AlNa2BO4 [I-4, #82] / r²SCAN / density 2.988 g cm⁻³ / nearest-neighbor distance averaged over all atoms 1.737 angstrom / cell parameter a 4.856 angstrom / c lattice constant 6.966 angstrom / mean Na-site bond distance (CN = 4) 2.340 angstrom
In3Sc4Te [Cmmm, #65] / GGA-PBEsol / density 5.604 g cm⁻³ / nearest-neighbor distance averaged over all atoms 2.875 angstrom / cell parameter a 9.434 angstrom / b-axis lattice constant 11.62 angstrom / c lattice constant 3.524 angstrom / mean In-site bond distance (CN = 6) 2.961 angstrom
Pt4ScBa3 [P4/mmm, #123] / GGA-PBEsol / density 10.79 g cm⁻³ / nearest-neighbor distance averaged over all atoms 3.032 angstrom / cell parameter a 3.543 angstrom / c lattice constant 15.17 angstrom / mean Ba-site bond distance (CN = 14) 3.417 angstrom
Sc3C [R-3c, #167] / r²SCAN / density 3.166 g cm⁻³ / nearest-neighbor distance averaged over all atoms 2.310 angstrom / cell parameter a 5.721 angstrom / c lattice constant 16.30 angstrom / mean C-site bond distance (CN = 6) 2.310 angstrom
Cu2ZnZrSe4 [Ama2] / r²SCAN / density 5.821 g cm⁻³ / nearest-neighbor distance averaged over all atoms 2.425 angstrom / cell parameter a 7.965 angstrom / b-axis lattice constant 8.922 angstrom / c lattice constant 9.629 angstrom
PbTiBa2O6 [P4/mmm, #123] / r²SCAN / density 7.267 g cm⁻³ / nearest-neighbor distance averaged over all atoms 2.186 angstrom / cell parameter a 4.158 angstrom / c lattice constant 8.271 angstrom / mean Pb-site bond distance (CN = 6) 2.124 angstrom
Mg5CdS6 [P3m1, #156] / HSE / density 2.553 g cm⁻³ / nearest-neighbor distance averaged over all atoms 2.455 angstrom / cell parameter a 4.028 angstrom / c lattice constant 19.73 angstrom / mean S-site bond distance (CN = 4) 2.467 angstrom
YCo2Zn [Pmma] / r²SCAN / density 6.903 g cm⁻³ / nearest-neighbor distance averaged over all atoms 2.533 angstrom / cell parameter a 4.889 angstrom / b-axis lattice constant 3.888 angstrom / c lattice constant 6.887 angstrom / mean first-shell distance ⟨R⟩ for the Co site 2.549 angstrom